First-principles data

Q: What does r2SCAN+rVV10 give for Sn(NMe2)4 adsorbed on fluorinated bixbyite Y2O3(111), with 3.1 bridging F per nm² (coverage 0.52 per nm², intact)?
A: The net charge of the adsorbed species by Bader partitioning is -0.09 e and the adsorbate-induced shift of the vacuum level is -0.16 eV.

Task: estimate the rev-vdW-DF2 result for atomic O adsorbed on Ru(0001) precovered with 4.9 C2H5 per nm² (1.02 nm² cell) (remark: the layer has a lower arrangement that the search missed; the search may have missed a lower arrangement of the layer).
Answer: net charge of the adsorbed species by Bader analysis -0.87 e, adsorption-induced work function change 0.12 eV and highest adsorbate normal-mode frequency (harmonic approximation) 487 cm^-1

Task: estimate the rev-vdW-DF2 result for atomic H adsorbed on Al-terminated θ-CuAl2(001) precovered with 1.1 iPr-amd per nm² (1.83 nm² cell, iPr-amd: N,N'-diisopropylacetamidinate).
Answer: net charge of the adsorbed species by Bader analysis -0.71 e, adsorption-induced work function change 0.10 eV and highest adsorbate normal-mode frequency (harmonic approximation) 1680 cm^-1

Task: estimate the r2SCAN+rVV10 result for O3 adsorbed on zinc-blende ZnS(110) bearing a 1:1 H2S:top-Zn layer in which one third of the H2S is dissociated into SH and H (molecular adsorption, coverage 0.82 nm⁻²) (remark: at best metastable, as a reacted form is lower in r2SCAN+rVV10).
Answer: net charge of the adsorbed species by Bader partitioning -0.30 e and adsorbate-induced shift of the vacuum level 0.14 eV

Q: What does rev-vdW-DF2 give for Rh(CO)2 adsorbed on the Rh(100) surface?
A: The net charge of the adsorbed species by Bader analysis is -0.33 e, the ΔΦ_ads at an area of 1.16 nm² per adsorbate is 0.30 eV and the highest adsorbate normal-mode frequency (harmonic approximation) is 1836 cm^-1.

Task: estimate the rev-vdW-DF2 result for NH2NH on Mo(321) with 1.2 preadsorbed C6H6 per nm² (surface cell area 1.67 nm²).
Answer: net charge of the adsorbed species by Bader analysis -0.45 e, adsorption-induced work function change -0.40 eV and highest adsorbate normal-mode frequency (harmonic approximation) 3406 cm^-1

Task: estimate the rev-vdW-DF2 result for Ni(Me-amd)2 adsorbed on Ni/Si-terminated NiSi(111) precovered with 3.9 CH3 per nm² (1.54 nm² cell, Me-amd: N,N'-dimethylacetamidinate) (remark: the layer rearranges into a higher form than its reference, and a lower one may exist).
Answer: net charge of the adsorbed species by Bader analysis -1.35 e, adsorption-induced work function change -1.08 eV and highest adsorbate normal-mode frequency (harmonic approximation) 3071 cm^-1

Task: estimate the rev-vdW-DF2 result for H2 adsorbed on the mixed aluminum/cobalt-terminated (110) face of CoAl already covered with 7.7 chlorine atoms per square nanometer (surface cell area 0.91 nm²) (remark: it may split as it lands).
Answer: net charge of the adsorbed species by Bader analysis 0.00 e, adsorption-induced work function change -0.01 eV and highest adsorbate normal-mode frequency (harmonic approximation) 4278 cm^-1

Q: What does r2SCAN+rVV10 give for acetic acid adsorbed on Cu(100), with half a layer of Cl in fourfold hollows (c(2×2)) (coverage 0.99 per nm², intact)?
A: The net charge of the adsorbed species by Bader partitioning is -0.01 e and the work function change upon adsorption is -0.29 eV.

Q: What does r2SCAN+rVV10 give for dicobalt hexacarbonyl tert-butylacetylene adsorbed on bare hexagonal La2O3(0001) (molecular adsorption, coverage 0.83 nm⁻²)?
A: The net charge of the adsorbed species by Bader partitioning is -0.34 e and the adsorbate-induced shift of the vacuum level is 0.91 eV.

Task: estimate the rev-vdW-DF2 result for cyclo[CH(SiH)CHCHCHCH] on Mo/Si-terminated (110)-oriented tetragonal MoSi2.
Answer: net charge of the adsorbed species by Bader analysis -1.43 e, ΔΦ_ads at an area of 1.25 nm² per adsorbate -0.27 eV and highest adsorbate normal-mode frequency (harmonic approximation) 3074 cm^-1

Task: estimate the rev-vdW-DF2 result for Ni(iPr-dad) adsorbed on Al-terminated NiAl(100) (iPr-dad: 1,4-diisopropyl-1,4-diazabutadiene).
Answer: net charge of the adsorbed species by Bader analysis -3.00 e, ΔΦ_ads at an area of 1.49 nm² per adsorbate -0.71 eV and highest adsorbate normal-mode frequency (harmonic approximation) 3020 cm^-1